HISS gives substitutional Li on the Al site (Li<sub>Al</sub>) in sapphire (aluminum oxide) (net spin 0 μB at charge 0 and 1 μB at charge -1) (remark: such values missed their lab check) a Franck–Condon shift d<sub>FC</sub> in charge state -1, from the geometry of charge state 0 of 5.94 eV.
r2SCAN ΔSCF on r2SCAN+rVV10 geometries predicts that a C atom (in C5H12CuNO; bonded to 3 H and C) of the adsorbed product of the step O-H* + Cu(dmap)2 → O-Cu(dmap)* + Hdmap (dmap = 1-dimethylamino-2-propoxo) on (101)-oriented α-cristobalite SiO<sub>2</sub> with a single-silanol surface concentration of 4.9 × 10¹⁴ cm⁻² (coverage 0.61 per nm²) (remark: its lab check passed, but had no case like this; the product may have lower forms) has a C 1s binding energy (referenced to the vacuum level of the adsorbate-free surface, calibrated to one measured line) of 290.91 eV.
r2SCAN+rVV10 gives the reaction Si-N + H2S → Si-SH + H-N of one molecule with one Si-N bond in amorphous SiOCN network in which 11% of the atoms are hydrogen (simulation cell Si<sub>40</sub>O<sub>40</sub>N<sub>18</sub>C<sub>10</sub>H<sub>14</sub>) (at one 1.72 Å bond picked for a low transition state, with the attacked Si bonded to 1 O and 3 N, and the leaving N to 1 H and 2 Si at angles of 116° and 116° to the bond, at the transition state) (remark: the glass is a bond-switching model; the attacked bond doesn't fully break) a partial-Hessian imaginary frequency (remaining host atoms fixed) of 96 cm-1, a Si–N distance (attacked atom to leaving atom) of 1.86 Å, a Si(attacked)–S(molecule) distance of 2.87 Å, a distance between the attacking molecule's sulfur and the transferring hydrogen of 2.09 Å and a distance between the leaving N and the transferred H of 1.06 Å.
dielectric-dependent r2SCAN hybrid on r2SCAN geometries gives Sb_Al at the Sb core of the 30° Shockley partial dislocation in aluminum antimonide [F-43m, #216] (Burgers vector 1/6⟨112⟩, line along ⟨110⟩, glide plane (111), core structure: glide set, with its core atoms paired along the line, one defect per 17.5 Å of line) (remark: the same calculation in r2SCAN missed its lab check in Si; includes the potential of a charged line, which depends on the cell) a binding energy to the dislocation (positive = attractive) for a mid-gap Fermi level, charge state -2 at the core and +1 in the bulk of 0.95 eV.
r2SCAN+rVV10 gives the band of the Ga-O stretch of OH bonded to Ga and Mo (one mode per cell) at the reacting site after the step O-H* + MoO2Cl2 → O-MoO2Cl* + HCl on a-InGaZnO<sub>4</sub> surface at a coverage of 6.9 OH/nm² (1.2 nm² cell) (remark: such values missed their lab check in r2SCAN+rVV10; one small patch, and a learned potential made the glass; the product may have lower forms) a ν̃_harm of 584 cm-1 and a harmonic frequency ω of the deuterated analog (D for H) of 556 cm-1.
LAK on r2SCAN geometries gives a Zn atom (bonded to 4 O; 2.98 Å from the defect) (the lower in coupling of 2 such) at interstitial H (charge -1; as H on metal; nearest metals In at 1.8 Å, Zn at 1.9 Å, Zn at 2.5 Å, Zn at 3.0 Å and Zn at 3.0 Å) in a-In–Ga–Zn–O with cation ratio In:Ga:Zn = 1:3:6 (remark: such values missed their lab check; a learned potential made the glass; usually not the lowest form at this charge) a ⁶⁷Zn NMR quadrupolar coupling parameter C_Q of -18.6 MHz.
DFT (r2SCAN) gives germanium telluride [R3m, #160] (polar rhombohedral structure, in shear on (11-20) along [-1101], other stresses relaxed) (remark: not checked against measurements; the structure may change to another form before the highest stress) an engineering shear strain at peak shear stress of 11.3 %.
DFT (r2SCAN) predicts that an O atom (bonded to 1 In and 2 Ga; 1.98 Å from the defect) at interstitial H (charge -1; as a hydroxyl; nearest metals Ga at 2.5 Å, In at 2.5 Å, In at 2.9 Å, In at 2.9 Å and Ga at 2.9 Å) in amorphous In-Ga-O with In:Ga = 2:1 (remark: such values missed their lab check; a learned potential made the glass; metals trap two of the electrons, and in HSE06 such forms are almost never as stable as charge +1; includes a lasting rearrangement of the glass) has a ¹⁷O quadrupolar coupling constant C_Q of 3.86 MHz and an EFG asymmetry parameter η of 0.10.
LAK on r2SCAN geometries predicts that an O atom (bonded to 2 In and 2 Zn; 3.44 Å from the defect) at an O vacancy holding one H (charge +1; as H on metal; the missing O was bonded to 2 In and 1 Zn; nearest metals Zn at 1.9 Å, In at 2.2 Å, In at 2.5 Å, Zn at 3.2 Å and In at 3.2 Å) in amorphous In-Zn-O with In:Zn = 5:1 (remark: such values missed their lab check; a learned potential made the glass) has a ¹⁷O quadrupolar coupling constant C_Q of 3.06 MHz.
DD-PBE0 gives amorphous gallium zinc oxide (Ga:Zn = 5:1 in atomic ratio) with interstitial hydrogen (174-atom sample no. 2, Fermi level at the conduction band minimum, against ½H2) (remark: a learned potential made the glass; not checked against measurements) a formation energy at the most stable site in charge state +1 of 0.47 eV.
hybrid DFT (HSE06) predicts that a S–Mg defect pair (S<sub>N</sub>–Mg<sub>Al</sub>) in wurtzite aluminum nitride [P6<sub>3</sub>mc, #186] (in its lowest form at each charge) (remark: not checked against measurements) has a ΔE^f (q = 0, hydrostatic, ΔV/V<sub>0</sub> = -1.5%) of 321 meV, a ΔE^f (q = 0, hydrostatic, ΔV/V<sub>0</sub> = +1.5%) of -315 meV, an E<sub>form</sub>(ε<sub>biax</sub> = -2%) − E<sub>form</sub>(ε<sub>biax</sub> = 0), (001) plane, q = 0 of 722 meV, an E<sub>form</sub>(ε<sub>biax</sub> = +2%) − E<sub>form</sub>(ε<sub>biax</sub> = 0), (001) plane, q = 0 of -718 meV, a change in defect formation energy at -1% strain under uniaxial stress along [100] for charge state 0, most favorable orientation of 126 meV and a change in defect formation energy at +1% strain under uniaxial stress along [100] for charge state 0, most favorable orientation of -130 meV.
harmonic transition-state theory on optB88-vdW//rev-vdW-DF2 predicts that MoO<sub>2</sub>I(a) → MoOI(a) + O(a) on the Si-terminated (110) face of Mo<sub>5</sub>Si<sub>3</sub> (remark: the same calculation in rev-vdW-DF2 missed its lab check on barriers; the saddle has no imaginary mode on a rigid slab) has a log10 of the forward rate constant in s⁻¹ at 200 °C of 8.7, a log10 of the forward rate constant in s⁻¹ at 300 °C of 9.6, a log10 of the forward rate constant in s⁻¹ at 400 °C of 10.2 and a log₁₀(k_−1/s⁻¹), reverse step, per site with θ = 1 for each reacting adsorbate, T = 300 °C of 5.5.
r2SCAN+rVV10 gives a 6-atom titanium cluster supported on β-Si<sub>3</sub>N<sub>4</sub>(10-10) bearing 4.5 NH<sub>2</sub> and 4.5 NH per square nanometre (lowest heaped or upright form) (remark: may include a change of the surface itself) a minimum Ti–Ti distance within the cluster of 2.42 Å, a shortest bond length to surface N of 2.14 Å, a net atomic charge summed over the cluster, Bader method of 1.30 e, a cluster net spin magnetic moment from Hirshfeld analysis of 4.1 Bohr magnetons and an adhesion energy relative to the free cluster frozen in its supported geometry (positive = bound) of 4.45 eV.
LC-ωPBE-D3(BJ)/SMD//B3LYP-D4 predicts that borosilicate glass B-O scission by HF (aqueous, cluster model B(OH)<sub>2</sub>-OSi(OH)<sub>3</sub>) (no further explicit waters, etchant at 1 mol/L, associative path) (remark: this method missed its lab check) has a Gibbs energy of activation at 25 °C taken as the largest increase from the reactants or any preceding minimum of 98.8 kJ/mol and a log10 of the Eyring rate constant per bond (s⁻¹) at 25 °C and 1 M etchant of -4.5.
r2SCAN+rVV10 gives one N2 molecule in vitreous Nb<sub>2</sub>O<sub>5</sub> (at one cell's bottleneck, in a ring of 7 Nb and 7 O atoms, centred 1.93 Å from the nearest atom of the undisturbed glass, closest contact N to O 2.31 Å, at the transition state) (remark: a learned potential made the glass; bonds of the glass change) a molecular Bader charge of -0.05 e, a bond length r of the molecule of 1.111 Å, a maximum displacement d<sub>max</sub> of any glass atom of 0.49 Å and a glass deformation energy E<sub>def</sub> of 0.87 eV.
DFT (r2SCAN) predicts that an O atom (bonded to 1 In and 3 Zn; 3.01 Å from the defect) at an O vacancy holding two H (charge +2; as one H on metal and a hydroxyl; the missing O was bonded to 1 In and 2 Zn; nearest metals Zn at 1.9 Å, Zn at 2.0 Å, In at 2.1 Å, In at 3.3 Å and Ga at 3.4 Å) in a-In–Ga–Zn–O with cation ratio In:Ga:Zn = 3:1:2 (remark: such values missed their lab check; a learned potential made the glass; the sign means little, as η is near 1) has a ¹⁷O quadrupolar coupling constant C_Q of -2.83 MHz and an EFG asymmetry parameter η of 0.97.
HSE06 on r2SCAN geometries predicts that an O atom (neighbours Ga at 1.93 Å (which has 4 O), Zn at 1.94 Å (4 O), Ga at 2.00 Å (3 O), Zn at 2.07 Å (4 O); 1.7 Å from the defect) at an O vacancy (charge 0; the missing O was bonded to 2 Ga and 1 Zn; nearest metals Ga at 1.4 Å, Zn at 1.8 Å, Ga at 2.0 Å, Zn at 3.1 Å and Zn at 3.2 Å) in amorphous Ga-Zn oxide (Ga:Zn = 1:1) (remark: such values missed their lab check; a learned potential made the glass) has a ¹⁷O quadrupolar coupling constant C_Q of -1.39 MHz and an EFG asymmetry parameter η of 0.77.
HSE06-D3(BJ) on r2SCAN+rVV10 geometries gives single HF molecule + free-standing monolayer h-BN with an 16-atom, four-ring pyrene-shaped pore and 10 rim atoms each terminated by one H (the relaxed defect's two sides differ, and one is called the upper) (remark: r2SCAN+rVV10 missed its lab check on the few such cases measured; partly strain, at r2SCAN+rVV10's lattice constant; only a gas that has settled in a well meets a barrier) a potential energy at the permeation saddle point relative to infinite gas–sheet separation of -0.13 eV.
DFT (LDA) gives an antiparallel bilayer of CdI2-type ZnBr2 on ZrS2 sliding from AbC AcB to AbC BaC stacking (sites lettered from the bottom, anions in capitals, strained to a common lattice) (remark: not checked against measurements; the LDA lacks long-range dispersion) a layer–layer binding energy per unit area, AbC AcB stacked of 9.78 meV/Å².
hybrid DFT (HSE06) predicts that a vacancy–Ga defect pair (v<sub>Mg</sub>–Ga<sub>Mg</sub>) in periclase (magnesium oxide) (charge +1, spin 1, about C2v symmetry, nucleus: O with 6 Mg at 2.08 to 2.15 Å, 2.93 Å from the atom with the most spin, mean of 4 alike) has a ¹⁷O A-tensor eigenvalue of smallest magnitude of 1.49 MHz, a ¹⁷O principal hyperfine coupling constant (middle by magnitude) of 1.51 MHz, a ¹⁷O principal hyperfine coupling constant (largest in magnitude) of -6.59 MHz and a core contribution to the ¹⁷O Fermi contact term of 2.16 MHz.
r2SCAN+rVV10 gives polar orthorhombic HfO<sub>2</sub> (space group Pca2_1) with 6.25% of the cations replaced by La and 6.25% by Ta ((001) film at -2% biaxial strain, one quasi-random Hf28La2Ta2O64 cell, uniform polarization reversal with the polar and spacer layers swapping roles) (remark: this method missed its lab check; real films switch at far lower fields) a forward intrinsic coercive field (maximum-slope estimate from the switching path) of 15.6 MV/cm and an ideal coercive field from the steepest point of the switching energy profile, backward of 16.7 MV/cm.
DFT (PBEsol) predicts that diffusion of the interstitial F along the coincidence interface of tetragonal MoSi2(110) with Si-terminated 3C-SiC(111) (matched at 4:9 surface cells, rotated by 0.1°, SiC strained by -2% and -2.3%) (remark: the same calculation in r2SCAN missed its lab check; an idealized interface) has a migration energy along [-111] of 1.54 eV, a migration energy barrier for the in-plane direction perpendicular to [-111] of 1.68 eV, an excess migration barrier over bulk for the easiest direction of 1.30 eV and a migration barrier in the easiest direction minus the bulk's, plus the segregation energy of -3.16 eV.
HSE06 ΔSCF gives an Al atom (bonded to 4 O at 1.74 to 1.84 Å; 2.1 Å from the defect's centre; 5.0 Å into the amorphous Al2O3 from the interface) at an O vacancy (charge 0; 5.2 Å into the amorphous Al2O3 from the interface) in a stack of a-Al<sub>2</sub>O<sub>3</sub>/a-In<sub>3</sub>GaZn<sub>2</sub>O<sub>8</sub> stack (remark: atoms' shifts narrowly missed their lab check; one small model of the interface; the frozen core made Al's shifts 12% off in test molecules) an Al 2p binding energy shift relative to the average inside the defect-free amorphous Al<sub>2</sub>O<sub>3</sub> of -0.39 eV.
HSE06//r2SCAN+rVV10 predicts that the reaction O(surface) + 2 HBr(g) → 2 Br(surface) + H2O(g) on initially bare rutile GeO2(110), after replacing 0.9 O per nm² by 2 Br each (1.07 nm² cell) (remark: not checked against measurements; sensitive to the slab's thickness) has a coverage-averaged reaction energy, 0 → this coverage of -0.94 eV.